Formula  Symmetry  measured  Method  Remark  Result
NiYGe2  Cmcm  -  DFT-r2SCAN  -  volume 18 Å3/atom
Ag3TlTe2  C2/m  -  r²SCAN+rVV10  -  magnetic moment 0.0 μ_B/atom
NiCsAs  Pnma  -  DFT-r2SCAN  -  volume 31 Å3/atom
Rh4As2P3Te3  P1  -  DFT-r2SCAN  -  volume 18 Å3/atom
ZnPbF6  R-3  -  DFT-r2SCAN  -  magnetic moment 0.0 μ_B/atom
K2BeBr4  P21/m  -  DFT-r2SCAN  -  volume 31 Å3/atom
4H-SiC crystal grown in hydrogen (10^−1 bar, 2200 °C, anion share 0.9) with Al incorporated at 10^20.52 cm⁻³  -  -  Ours   (r²SCAN)  hydrogen from H2 or its compound with the anion, whichever gives it the lower chemical potential  log10 of the hole concentration in cm⁻³ 20.52; log10(compensating charge concentration [cm^-3]) 16.87; supersaturation expressed as a chemical potential difference -0.118 eV
CuI (dopant: Se, doping density: 10^19.25/cm³, growth: 350 °C at anion share 0.6)  -  -  VASP (PBEsol with hybrid band edges)  -  log10 of the hole concentration in cm⁻³ 18.77; log10(compensating charge concentration [cm^-3]) 19.01; solid solubility as log10(atoms/cm³) 16.79; supersaturation expressed as a chemical potential difference 0.159 eV
ZnIr2Ni  P4/mmm  -  DFT-r2SCAN  -  crystallographic density Dx 16.01 g/cm^3; atomization energy per atom 5.09 eV per atom; total DOS at the Fermi energy 1.074 per eV per atom
ZrO2: monoclinic ZrO2 with 1 H added, in charge state +1, structure a56bd7  -  -  DFT-r2SCAN  -  net change in energy since the start -0.70 eV
alpha-PbO2-type SnO2  Pbcn  SnO2 (P42/mnm): density = 6.99 g/cm³, cohesive energy = 1381.1 kJ/mol (atomisation enthalpy at 298 K)  r²SCAN+rVV10  -  crystallographic density Dx 7.08 g/cm^3; ΔE vs. competing phases 14 meV per atom; atomization energy per atom 4.99 eV per atom
Pt on GaP(110)  -  -  DFT-PBEsol  -  interface separation work (W_sep) 5.37 J m⁻²